According to PET-OMat-S (machine-learned potential), HgAl2 (space group Fm-3m) (remark: without LO-TO splitting) has an ω_max(Γ) of 204 1/cm. According to PET-OMAD-S (machine-learned potential), CaAl2Te4 (space group I422) (remark: without LO-TO splitting) has an ω_max(Γ) of 337 1/cm. According to SevenNet-0 (machine-learned potential), CdTlP3O6 (space group R3) (remark: without LO-TO splitting) has an ω_max(Γ) of 957 1/cm. According to PET-OMAD-S (machine-learned potential), K2HfCl4Br2 (space group I4/m) (remark: without LO-TO splitting) has an ω_max(Γ) of 307 1/cm. According to PET-MAD-S 1.6 (machine-learned potential), Ti2WAl3 (space group Cmmm) (remark: without LO-TO splitting) has an ω_max(Γ) of 339 1/cm. At the PET-MAD-S 1.6 (machine-learned potential) level, Ca2PdGe (space group Amm2) (remark: without LO-TO splitting) shows an ω_max(Γ) of 231 1/cm. At the PET-OMat-S (machine-learned potential) level, CsErS2 (space group R-3m) ((0001) in-plane biaxial strain of +2.4%, no out-of-plane cell relaxation) (remark: without LO-TO splitting) shows an ω_max(Γ) of 252 1/cm. At the HSE06 level, Rh2AlSi2 (space group P-3m1) (lattice parameters set to Ni2AlSi2 values) (remark: without LO-TO splitting) shows an ω_max(Γ) of 505 1/cm. At the HSE06 level, PbCdSe2 (space group P-4m2) (remark: without LO-TO splitting) shows an ω_max(Γ) of 175 1/cm. At the EAM (force field) level, Ti5Cu3 (space group P-4m2) (remark: doubtful: it relaxed to a cell whose proportions differ from the given one's by over 8%; without LO-TO splitting) shows an ω_max(Γ) of 448 1/cm. According to LDA, Hg4Se3Te (space group R3m) (remark: without LO-TO splitting) has an ω_max(Γ) of 181 1/cm. According to PBEsol, ZnHgSTe (space group Pmm2) (remark: without LO-TO splitting) has an ω_max(Γ) of 270 1/cm. According to PBEsol, Gd2BiO2 (space group I4/mmm) ((001)-plane biaxial strain: -2%) (remark: without LO-TO splitting) has an ω_max(Γ) of 531 1/cm. According to rVV10, Zr3S4Te2 (space group P3m1) ((0001)-plane biaxial strain: -3%) (remark: without LO-TO splitting) has an ω_max(Γ) of 333 1/cm. According to HSE06, Mg2HgZn5Se8 (space group P3m1) (+3% strain along [11-20], no Poisson relaxation) (remark: without LO-TO splitting) has an ω_max(Γ) of 323 1/cm. At the PBEsol level, BaPtZn2Si (space group I4mm) (remark: without LO-TO splitting) shows an ω_max(Γ) of 309 1/cm.